Simulation summary

## zinc-blende GaP (space group No. 216), Al at an interstitial site (Al(i)), q = +1, n_def = 1 × 10²⁰ cm⁻³, no scattering by free carriers
r²SCAN + T-matrix and Boltzmann transport results
remark: this method missed its lab check on dopants that give free carriers; the defect's scattering is probably a little low
mean phonon-defect scattering rate (0.5 THz): 0.023 ns⁻¹
mean phonon-defect scattering rate (1 THz): 0.54 ns⁻¹
mean phonon-defect scattering rate (1.5 THz): 7.6 ns⁻¹
mean phonon-defect scattering rate (2 THz): 180 ns⁻¹
mean phonon-defect scattering rate (3 THz): 92 ns⁻¹

## AlSb (space group F-43m), H on Sb's site, neutral, H relaxed off the site, like an interstitial beside a vacancy, 1e20 defects/cm³
r²SCAN + T-matrix and Boltzmann transport results
remark: this method missed its lab check; rough, as an atom is too loosely held to be harmonic
mean phonon-defect scattering rate (0.5 THz): 1.2 ns⁻¹
mean phonon-defect scattering rate (1 THz): 35 ns⁻¹
mean phonon-defect scattering rate (1.5 THz): 130 ns⁻¹
mean phonon-defect scattering rate (2 THz): 94 ns⁻¹
mean phonon-defect scattering rate (3 THz): 100 ns⁻¹

## rutile SnO2 (space group P42/mnm), Se on O's site, neutral, Se relaxed off the site, 1e20 defects/cm³
HSE06 (partly with r²SCAN force constants) + T-matrix and Boltzmann transport results
remark: the same calculation in r2SCAN missed its lab check
mean phonon-defect scattering rate (1.5 THz): 1.8 ns⁻¹
mean phonon-defect scattering rate (2 THz): 9.4 ns⁻¹
mean phonon-defect scattering rate (3 THz): 92 ns⁻¹
mean phonon-defect scattering rate (4 THz): 70 ns⁻¹
mean phonon-defect scattering rate (6 THz): 71 ns⁻¹
mean phonon-defect scattering rate (8 THz): 110 ns⁻¹

## β-Ga2O3 (space group No. 12), C at an interstitial site (C(i)), q = +4, n_def = 1 × 10²⁰ cm⁻³, no scattering by free carriers
HSE06 (partly with r²SCAN force constants) + T-matrix and Boltzmann transport results
remark: the same calculation in r2SCAN missed its lab check on dopants that give free carriers; the defect's scattering is probably a little low; rough, as a distortion around the defect is nearly unstable
mean phonon-defect scattering rate (1.5 THz): 78 ns⁻¹
mean phonon-defect scattering rate (2 THz): 160 ns⁻¹
mean phonon-defect scattering rate (3 THz): 250 ns⁻¹
mean phonon-defect scattering rate (4 THz): 220 ns⁻¹
mean phonon-defect scattering rate (6 THz): 210 ns⁻¹

## wurtzite ZnO (space group P63mc), Cr on Zn's site, charge +1, 3 unpaired electrons, no free-carrier scattering, 1e20 defects/cm³
r²SCAN + T-matrix and Boltzmann transport results
remark: this method missed its lab check on dopants that give free carriers; the defect's scattering is probably a little low; leaves out scattering by the defect's spin or reorientation; the longest shear waves are probably too slow
mean phonon-defect scattering rate (0.5 THz): 0.11 ns⁻¹
mean phonon-defect scattering rate (1 THz): 1.6 ns⁻¹

## zinc-blende GaAs, Ta at an interstitial site (Ta(i)), defect charge +2, spin moment 3 μ_B, concentration 1·10²⁰ cm⁻³, neglecting scattering by free electrons and holes
HSE06 (partly with r²SCAN force constants) + T-matrix and Boltzmann transport results
remark: the same calculation in r2SCAN missed its lab check on dopants that give free carriers; the defect's scattering is probably a little low; leaves out scattering by the defect's spin or reorientation
mean phonon-defect scattering rate (0.5 THz): 0.089 ns⁻¹
mean phonon-defect scattering rate (1 THz): 1.9 ns⁻¹
mean phonon-defect scattering rate (1.5 THz): 16 ns⁻¹
mean phonon-defect scattering rate (2 THz): 80 ns⁻¹
mean phonon-defect scattering rate (3 THz): 110 ns⁻¹
mean phonon-defect scattering rate (4 THz): 28 ns⁻¹

## bixbyite In2O3 (space group No. 206), substitutional B on the O site (BO), charge state +5, off-site B (interstitial–vacancy-like), free-carrier scattering neglected, defect concentration 1×10²⁰ cm⁻³
HSE06 (partly with r²SCAN force constants) + T-matrix and Boltzmann transport results
remark: the same calculation in r2SCAN missed its lab check on dopants that give free carriers; the defect's scattering is probably a little low
mean phonon-defect scattering rate (0.5 THz): 0.35 ns⁻¹
mean phonon-defect scattering rate (1 THz): 5.9 ns⁻¹
mean phonon-defect scattering rate (1.5 THz): 32 ns⁻¹
mean phonon-defect scattering rate (2 THz): 120 ns⁻¹
mean phonon-defect scattering rate (3 THz): 210 ns⁻¹
mean phonon-defect scattering rate (4 THz): 180 ns⁻¹

## GaInZnO4 (space group No. 160), substitutional Mn on the Ga site (MnGa), 1×10²⁰ neutral defects per cm³, each with 4 unpaired electrons, host modeled as ordered
r²SCAN + T-matrix and Boltzmann transport results
remark: this method missed its lab check; leaves out scattering by the defect's spin or reorientation; the real, disordered material conducts heat much less well
mean phonon-defect scattering rate (0.5 THz): 0.0031 ns⁻¹
mean phonon-defect scattering rate (1 THz): 0.043 ns⁻¹
mean phonon-defect scattering rate (1.5 THz): 0.23 ns⁻¹
mean phonon-defect scattering rate (2 THz): 0.74 ns⁻¹
mean phonon-defect scattering rate (3 THz): 13 ns⁻¹
mean phonon-defect scattering rate (4 THz): 8.0 ns⁻¹

## zinc-blende BP, Al at an interstitial site (Al(i)), defect charge +2, spin moment 1 μ_B, 1×10²⁰ defects per cm³, phonon-electron scattering not included
HSE06 (partly with r²SCAN force constants) + T-matrix and Boltzmann transport results
remark: the same calculation in r2SCAN missed its lab check on dopants that give free carriers; leaves out scattering by the defect's spin or reorientation; from a small supercell, whose images affect the defect strongly; the force constants are rough
mean phonon-defect scattering rate (1.5 THz): 0.054 ns⁻¹
mean phonon-defect scattering rate (2 THz): 0.18 ns⁻¹
mean phonon-defect scattering rate (3 THz): 1.1 ns⁻¹
mean phonon-defect scattering rate (4 THz): 4.7 ns⁻¹
mean phonon-defect scattering rate (6 THz): 67 ns⁻¹
mean phonon-defect scattering rate (8 THz): 130 ns⁻¹

## BN (space group F-43m), interstitial W, neutral, 1e20 defects/cm³
PBEsol (partly with r²SCAN force constants) + T-matrix and Boltzmann transport results
remark: the same calculation in r2SCAN missed its lab check; from a small supercell, whose images affect the defect strongly
mean phonon-defect scattering rate (3 THz): 16 ns⁻¹
mean phonon-defect scattering rate (4 THz): 160 ns⁻¹
mean phonon-defect scattering rate (6 THz): 640 ns⁻¹
mean phonon-defect scattering rate (8 THz): 340 ns⁻¹
mean phonon-defect scattering rate (12 THz): 370 ns⁻¹
mean phonon-defect scattering rate (16 THz): 280 ns⁻¹

## baddeleyite (ZrO2), substitutional Si on the Zr site (SiZr), neutral, Si relaxed off-center, defect concentration 1 × 10²⁰ cm⁻³
PBEsol (partly with r²SCAN force constants) + T-matrix and Boltzmann transport results
remark: the same calculation in r2SCAN missed its lab check; the host's anharmonic force constants fit less well than usual
mean phonon-defect scattering rate (1.5 THz): 6.2 ns⁻¹
mean phonon-defect scattering rate (2 THz): 26 ns⁻¹
mean phonon-defect scattering rate (3 THz): 130 ns⁻¹
mean phonon-defect scattering rate (4 THz): 140 ns⁻¹
mean phonon-defect scattering rate (6 THz): 170 ns⁻¹
mean phonon-defect scattering rate (8 THz): 190 ns⁻¹

## zinc-blende ZnSe (space group F-43m), vacancy on Zn's site, charge -2, no free-carrier scattering, 1e20 defects/cm³
HSE06 (partly with r²SCAN force constants) + T-matrix and Boltzmann transport results
remark: the same calculation in r2SCAN missed its lab check on dopants that give free carriers; the defect's scattering is probably a little low; a lower structure may have been missed; this charge state may not be the stable one
mean phonon-defect scattering rate (0.5 THz): 0.20 ns⁻¹
mean phonon-defect scattering rate (1 THz): 4.3 ns⁻¹
mean phonon-defect scattering rate (1.5 THz): 29 ns⁻¹
mean phonon-defect scattering rate (2 THz): 53 ns⁻¹
mean phonon-defect scattering rate (3 THz): 87 ns⁻¹

## zinc-blende InP, substitutional Cr on the In site (CrIn), 1×10^20 uncharged defects per cm³, each with 3 unpaired electrons
HSE06 (partly with r²SCAN force constants) + T-matrix and Boltzmann transport results
remark: the same calculation in r2SCAN missed its lab check; leaves out scattering by the defect's spin or reorientation; rough, as its electronic state depends on the k-points; rough, as an atom is too loosely held to be harmonic
mean phonon-defect scattering rate (0.5 THz): 53 ns⁻¹
mean phonon-defect scattering rate (1 THz): 220 ns⁻¹
mean phonon-defect scattering rate (1.5 THz): 56 ns⁻¹
mean phonon-defect scattering rate (2 THz): 43 ns⁻¹
mean phonon-defect scattering rate (3 THz): 75 ns⁻¹

## 4H-SiC, Ti at an interstitial site (Ti(i)), 4H polytype, charge state +2, spin S = 2/2, scattering by free carriers excluded, 1·10²⁰ defects per cm³
HSE06 (partly with r²SCAN force constants) + T-matrix and Boltzmann transport results
remark: the same calculation in r2SCAN missed its lab check on dopants that give free carriers; the defect's scattering is probably a little low; leaves out scattering by the defect's spin or reorientation; from a small supercell, whose images affect the defect strongly
mean phonon-defect scattering rate (2 THz): 0.29 ns⁻¹
mean phonon-defect scattering rate (3 THz): 1.6 ns⁻¹
mean phonon-defect scattering rate (4 THz): 5.8 ns⁻¹
mean phonon-defect scattering rate (6 THz): 83 ns⁻¹
mean phonon-defect scattering rate (8 THz): 130 ns⁻¹
mean phonon-defect scattering rate (12 THz): 160 ns⁻¹

## beta-Si3N4 (space group No. 176), substitutional P on the N site (PN), 6h N site, q = -2, P off-site, no free-carrier scattering, 1×10²⁰ cm⁻³
HSE06 (partly with r²SCAN force constants) + T-matrix and Boltzmann transport results
remark: the same calculation in r2SCAN missed its lab check on dopants that give free carriers; the defect's scattering is probably a little low; this method makes the pure crystal's conductivity far too high
mean phonon-defect scattering rate (2 THz): 0.82 ns⁻¹
mean phonon-defect scattering rate (3 THz): 11 ns⁻¹
mean phonon-defect scattering rate (4 THz): 56 ns⁻¹
mean phonon-defect scattering rate (6 THz): 200 ns⁻¹
mean phonon-defect scattering rate (8 THz): 210 ns⁻¹
mean phonon-defect scattering rate (12 THz): 200 ns⁻¹

## wurtzite InN (space group No. 186), Fe at an interstitial site (Fe(i)), defect charge +2, spin moment 4 μ_B, concentration 1·10²⁰ cm⁻³, neglecting scattering by free electrons and holes
HSE06 (partly with r²SCAN force constants) + T-matrix and Boltzmann transport results
remark: the same calculation in r2SCAN missed its lab check on dopants that give free carriers; the defect's scattering is probably a little low; leaves out scattering by the defect's spin or reorientation
mean phonon-defect scattering rate (0.5 THz): 0.016 ns⁻¹
mean phonon-defect scattering rate (1 THz): 0.32 ns⁻¹
mean phonon-defect scattering rate (1.5 THz): 2.3 ns⁻¹
mean phonon-defect scattering rate (2 THz): 15 ns⁻¹
mean phonon-defect scattering rate (3 THz): 91 ns⁻¹
mean phonon-defect scattering rate (4 THz): 97 ns⁻¹